compound, symmetry, case, functional, longest distance from Re to its first shell of neighbours [Å], strain normal to the (001) plane [%]
Re3B, Cmcm, -1.5% biaxial strain in the (001) plane, r2SCAN, 2.220, 1.664